Calculated properties

Compound, Space group, Case, Method, Remark, Result
cubic yttrium(III) oxide, "Ia-3, No. 206", "nitrogen-silicon pair (N(O)–Si(Y)), charge -1, spin 1/2, on the Y site with 6 O at a mean 2.28 Å, about C1 symmetry, nucleus: O with 1 Si at 1.69 Å and 3 Y at 2.50 to 2.78 Å, 2.62 Å from the atom with the most spin", HSE06, this charge is never the stable one, Fermi contact hyperfine coupling a_iso of ¹⁷O -33.5 MHz; electron–nuclear dipolar coupling constant T for ¹⁷O (A∥ = A_iso + 2T) -2.01 MHz; ¹⁷O quadrupole coupling constant -4.19 MHz; asymmetry of the EFG tensor 0.25; Voronoi atomic spin population ρ 0.051 electrons; s-projected spin magnetization within the atom's PAW sphere 0.004 electrons
pristine Mo(110), -, "band of the symmetric Mo-C stretch of CH2 bonded to two Mo and O (mixed with the skeletal bend at O bonded to C and two Mo; skeletal bend at Mo bonded to C and 10 Mo; one mode per cell) at the reacting site after the step OMe* → H2C=O* + H* (earlier: OMe is adsorbed alone), A_cell = 1.1 nm²", rev-vdW-DF2, the product may have lower forms, average bond length for the stretching mode 2.295 Å
PtAl2, Fm-3m, "free-standing 0.49 nm thick (100) film, 3 atomic layers, both faces Al-terminated", r2SCAN, not checked against measurements, "E − E_bulk per atom (0 K, μ of excess atoms set to that of metallic Al) 0.640 eV atom⁻¹; nominal-area surface energy γ (0 K, excess atoms at the chemical potential of bulk Al metal) 1.47 J/m^2"
Pt (platinum), "Fm-3m, No. 225", "suspended (111)-oriented film, 0.68 nm in thickness,, thickness: 3 atomic layers, top-side adsorbate: ordered H at 7.5 atoms/nm², temperature: 300 K, transport direction: [10-1]", PBEsol, not checked against measurements, ballistic conductance normalised to width 13.2 G₀/nm; ballistic conductance per unit cross-sectional area 1.51 ×10¹⁵ S/m²; ballistic conductance per unit area relative to bulk 0.704; σ/σ_bulk (same constant τ) 0.543; ballistic conductance normalised by that of the bare film for the same transport direction 0.787
a shorted capacitor of polar (Pca21) Hf0.5Zr0.5O2 (111) between Ir(111) electrodes, -, "6 cation planes thick, ordered alloy, fcc Ir strained to fit the film, abrupt single-domain model, polarization counted from cubic fluorite, with 1/2 N added for each outermost cation at its top interface, at the bottom electrode", PBEsol on r2SCAN+rVV10 geometries, the same calculation in r2SCAN+rVV10 missed its lab check; includes any change in the interface's bonding, n-type SBH difference between polarization states (away from minus toward the electrode) -0.16 eV
monoclinic HfO2, P21/c, "In on Hf's site next to Mg on Hf's site, charge -1, atom: O with 1 O at 1.50 Å, 1 Mg at 2.06 Å and 1 Hf at 2.21 Å, 2.1 Å from the defect", r2SCAN ΔSCF, such values missed their lab check, "O 1s core-level shift relative to the same site in the perfect crystal 1.93 eV; O 1s binding energy minus its site-averaged value in the defect-free lattice 1.69 eV; initial-state term of ΔE_B(O 1s) (defective minus perfect crystal, same site) 1.79 eV; final-state term of the O 1s CLS (referenced to the equivalent site in the defect-free bulk) 0.14 eV"
CuCl surface with (110) orientation, -, "ligand transfer Cl* + Zn(C2H5)2 → C2H5* + ZnCl(C2H5), which hands C2H5 to a top Cu atom (originally bonded to 3 Cl), A = 1.60 nm² per surface cell", HSE06-D3(BJ)//r2SCAN+rVV10, "r2SCAN+rVV10 missed its lab check on barriers; other bonds change too; the product has a lower form; the saddle may be that of another motion; the whole slab distorted, so it may not be the real surface", "effective activation energy E_a,eff (largest uphill climb from any state to a later one, desorption included) 1.99 eV"
amorphous Sc2O3, -, "one N2 molecule, at one cell's bottleneck, in a ring of 5 Sc and 5 O atoms, centred 1.63 Å from the nearest atom of the undisturbed glass, closest contact N to O 2.22 Å", transition-state theory on r2SCAN+rVV10, "not checked against measurements; a learned potential made the glass; bonds of the glass change; for the intact gas, which may also react with the glass; a lower path may be missing; uncertain by an order of magnitude or more; a real film may be far more permeable", decimal logarithm of the permeability P (mol m⁻¹ s⁻¹ Pa⁻¹) of that simulation cell in the dilute-gas limit at 25 °C -94.2; decimal logarithm of the permeability P (mol m⁻¹ s⁻¹ Pa⁻¹) of that simulation cell in the dilute-gas limit at 200 °C -65.2; decimal logarithm of the permeability P (mol m⁻¹ s⁻¹ Pa⁻¹) of that simulation cell in the dilute-gas limit at 400 °C -50.4
Sb on Ni's site in amorphous Ni55W45, -, mean over sites, RPBE on r2SCAN geometries, not checked against measurements; a learned potential made the glass; only 2 sites gave a value; sites were chosen for an easy hop of the host's atom, energy gained on bringing a Ni vacancy from far away to a neighbouring site 0.25 eV; ΔE‡ for the hop into a neighboring Ni vacancy 0.63 eV
bare GaP(110), -, "etch step *PH2 + *PH → *P + PH3(g) (PH3 forming from PH2 and a neighbouring PH; once the site has reacted with 3 HBr), 1.25 nm² cell", HSE06-D3(BJ)//r2SCAN+rVV10, not checked against measurements; a better way to the gas may need less; the product's form varies between like surfaces, energy required to desorb the volatile reaction product 1.20 eV
the gas-phase addition W((CH3)3CN)2(N(CH3)2)2 + H2 → WH((CH3)3CNH)((CH3)3CN)(N(CH3)2)2, -, -, ωB97M-V//ωB97X-D3(BJ), not checked against measurements, singlet TS enthalpy relative to isolated reactants (T = 298 K) 151.7 kJ/mol
As substituting for Si at the Σ9 (221)[1-10] symmetric tilt grain boundary in diamond-cubic Si, -, "q = 0, 1 solute atom per 1.33 nm²", HSE06, "not checked against measurements; a carrier is delocalized, so it depends on the cell's size", solute segregation energy to the lowest-energy site from a substitutional site in bulk Si (negative if bound) -0.21 eV